First-principles data

## Hf4ZrC5 [R-3m], neutral V_Hf center (site 1 of 2), supercell of 30 atoms
DFT-PBEsol results
mean radial shift ⟨Δr⟩ of the defect's first neighbours (negative if inward): 0.110 Å
greatest distance moved by any host atom: 0.112 Å

## Si4GeC3 [P-43m], neutral Si_Ge center, supercell of 32 atoms
DFT-PBE results
mean radial shift ⟨Δr⟩ of the defect's first neighbours (negative if inward): -0.027 Å
greatest distance moved by any host atom: 0.027 Å

## YSc3AlN5 [Cm], neutral Y_Sc center (site 1 of 3), supercell of 30 atoms
DFT-r2SCAN results
mean radial shift ⟨Δr⟩ of the defect's first neighbours (negative if inward): 0.069 Å
greatest distance moved by any host atom: 0.098 Å

## GaTaC2 [R3m], neutral Ta vacancy, 28-atom cell
DFT-PBE results
mean radial shift ⟨Δr⟩ of the defect's first neighbours (negative if inward): 0.243 Å
greatest distance moved by any host atom: 0.450 Å

## LiAg2Al [Fm-3m], neutral V_Ag center, supercell of 32 atoms
DFT-r2SCAN results
mean radial shift ⟨Δr⟩ of the defect's first neighbours (negative if inward): -0.076 Å
greatest distance moved by any host atom: 0.156 Å

## rhombohedral Al4C3 [R-3m], neutral C vacancy (6-fold site), 28-atom cell
DFT-PBEsol results
mean radial shift ⟨Δr⟩ of the defect's first neighbours (negative if inward): 0.012 Å
greatest distance moved by any host atom: 0.039 Å

## yttrium niobate (YNbO4) [P21], neutral Nb_Y center, supercell of 24 atoms
DFT-PBE results
mean radial shift ⟨Δr⟩ of the defect's first neighbours (negative if inward): -0.178 Å
greatest distance moved by any host atom: 0.277 Å

## molybdenum mononitride (MoN) [P3m1], neutral V_Mo center, supercell of 36 atoms
DFT-PBEsol results
mean radial shift ⟨Δr⟩ of the defect's first neighbours (negative if inward): 0.059 Å
greatest distance moved by any host atom: 0.111 Å